DFT results

r2SCAN gives dinickel germanide in P-62m a formation energy of -0.25 eV per atom. Measurements on Ni2Ge (Pnma) find a formation enthalpy of -0.38 eV/atom (298 K). r2SCAN gives AgCu$_{5}$ in Cmmm a formation energy of 0.07 eV per atom. PET-OMAD-S (machine-learned potential) gives CdPbSb2 in I-42d a formation energy of 0.12 eV per atom. LDA predicts that ScRuNiAl in F-43m has a formation energy of -0.68 eV per atom.